{"compound": "RhNi5Cu6", "space_group": "P2/m", "method": "r²SCAN", "density of states within about 0.4 eV of the Fermi level [states/eV per atom]": 1.097, "spin polarisation near the Fermi level [%]": -55.38, "largest spin moment on one atom [μB]": 0.601}
{"compound": "α-Cr", "system": "Pd at a substitutional site, on 1 of 32 sublattice sites", "method": "r²SCAN", "remark": "doubtful: the cells may be in different spin or electronic states, so their differences needn't come from the stated change", "density of states within about 0.4 eV of the Fermi level [states/eV per atom]": 0.218}
{"compound": "lanthanum silver nickel arsenide La2AgNi3As4", "space_group": "P-4m2, #115", "method": "PBEsol", "remark": "doubtful: the average over energy may be far from the value at the Fermi level itself, and can even change the other way", "density of states within about 0.4 eV of the Fermi level [states/eV per atom]": 0.427}
{"compound": "cobalt nickel platinum boride Co2NiPtB4", "space_group": "Cm, #8", "method": "LAK", "density of states within about 0.4 eV of the Fermi level [states/eV per atom]": 0.398}